* atomic O adsorbed on hydroxylated wurtzite ZnO(10-10), with 3.0 terminal OH, 3.0 bridging OH and 3.0 H2O per nm², coverage 0.75 per nm²: rev-vdW-DF2//r²SCAN+rVV10 (remark: not checked against measurements; at best metastable, as a reacted form is lower in r2SCAN+rVV10; a bond of the surface opens) adsorbate binding energy E_b (more negative = stronger binding) -2.11 eV, ΔE_ads relative to ½ O2(g) 0.97 eV
* unsupported 6-cation-layer (100) slab cleaved from ferroelectric o-HfO2 (Pca21), Y-doped in the second cation plane, 2 Hf replaced and 1 O removed per 1×2 cell of 51 Å², no adsorbates, polar axis c: one-shot HSE06 on r²SCAN+rVV10 orbitals and geometries (remark: not checked against measurements) doping reaction energy (reactant: bixbyite Y2O3, by-product: monoclinic HfO2) 0.539 eV per Y
* HNMe2 adsorbed on α-cristobalite SiO2(101) with 2.4 OSiMe3 and 2.4 OH per nm², molecularly adsorbed at 0.61 per nm²: RPA+rSE@PBEsol//r²SCAN+rVV10 (remark: not checked against measurements; distant slab atoms move, so it may depend on the cell's size; one of several forms of this termination) adsorbate binding energy E_b (more negative = stronger binding) -0.66 eV
* Ta in Im-3m, W on Ta's site at the coherent twin boundary on (112), after sliding sideways from the ideal structure: RPBE on r²SCAN geometries (remark: not checked against measurements) segregation energy at the site closest to the fault plane (negative = bound) 0.191 eV, ΔE_seg (most favorable site near the fault, negative = segregation favored) 0.021 eV